Computed values

Al$_7$BN$_8$ [#8], nickel dopant on a boron site, an ordered alloy / DD-RSH-CAM / distance from the Ni atom to its nearest neighbour, N (charge -2) 2.09 Å / displacement of the Ni atom from the lattice site (charge -2) 0.24 Å